First-principles data

Formula; Space group; System; Functional; Remark; Maximum site-projected spin moment [μB]
MnPb2O3; P-3m1; -; HSE06 hybrid DFT; doubtful: the result may owe much to the strain of another method's geometry; 4.084
MnScCsBr6; P312; -; DFT-LDA; -; 4.268
Ba3Fe3Si2TaO14; P321; spin-parallel state; PBEsol+U; -; 3.709
CrSbS4; -; sheet; HSE06 hybrid DFT; not the ground state; 3.016